First-principles data

Calculations on AgSn2Se3 [C2/m] (ordered C2/m structure) with SCAN+rVV10 yield a calculated band gap of 0.0 eV. With PBEsol+D3(BJ), we obtain for Al3SbO7 [R3m] a calculated band gap of 1.4 eV. With GGA-PBEsol, we obtain for SrCuO6I [P-31c] (under biaxial strain of -2% in the (0001) plane) a calculated band gap of 0.0 eV. Calculations on ScBiO4 [Cmmm] (+0.5% biaxial strain in the (010) plane) with HSE yield a calculated band gap of 1.8 eV. With GAM, we obtain for Sc2MnCuPb4 [Amm2] a calculated band gap of 0.0 eV. Calculations on Na3TaF8 [C2/c] (under biaxial strain of +1% in the (100) plane) with HSE yield a calculated band gap of 7.1 eV. Calculations on Ti2Au3 [Cmcm] with HSE yield a calculated band gap of 0.0 eV. Calculations on NaScTi2O6 [R3] with DD-r²SCANH yield a calculated band gap of 5.2 eV. Calculations on K2PbBr4 [C2/m] with HSE yield a calculated band gap of 3.8 eV. With HSE06+D3, we obtain for C16H12N8S2 [P-1] a calculated band gap of 2.9 eV. With r²SCAN+D3(BJ), we obtain for beta-O [R-3m] (1.5 GPa) (remark: doubtful: the pseudopotential, basis or grid may have caused an error) a calculated band gap of 1.8 eV. Calculations on Pt2PdNi4 [R3m] (FM) with HSEsol yield a calculated band gap of 0.0 eV.